First-principles data

| crystal | space group | functional | mean distance from Hg to its 2 nearest neighbours [Å] | mean distance from Cd to its 2 nearest neighbours [Å] |
|---|---|---|---|---|
| ordered Cd₀.₅Hg₀.₅S | C2 | rVV10 | 2.469 | 2.544 |
| HgCdSb₄S₈ | C2/m | r²SCAN+D3(BJ) | 2.376 | 2.531 |